Computed values

PBEsol on HSE06 geometries gives an arsenic-on-oxygen substitution in monoclinic ZrO2 (charge 0, spin 1/2, on the O site with 3 Zr at a mean 2.09 Å, about C1 symmetry, nucleus: Zr with 6 O at 2.03 to 2.27 Å and 1 As at 2.83 Å, 2.83 Å from the atom with the most spin) (remark: this charge is never the stable one; the isotropic part is numerically unsure by about 3 MHz; the isotropic part lacks core polarization) an isotropic ⁹¹Zr hyperfine coupling a of -13.8 MHz.